First-principles data

Task: estimate the G0W0@r2SCAN, before the exciton result for BC2KO6 (No. 5).
Answer: computed fundamental gap from G0W0 without electron–hole interaction 9.53 eV